Computed values

hybrid DFT (HSE06) gives the (101) face of Bi2 Co1 Ti4 (I4/mcm) (10.9-Å-thick slab) a D(E) averaged from about 0.2 eV below to about 0.2 eV above EF of 0.482 states/eV per atom.
DFT (PBEsol) predicts that the (010) face of Al1 O4 W1 (P21/c) (4.5-Å-thick slab) has a D(E) averaged from about 0.2 eV below to about 0.2 eV above EF of 0.205 states/eV per atom.